Simulation summary

4H-SiC, Be atom occupying a Si lattice site, 4H polytype, charge -1, Cs symmetry | DFT-r2SCAN | average distance between the defect Be atom and 3 neighboring C atoms 1.832 Å | net μ_spin 1 μ_B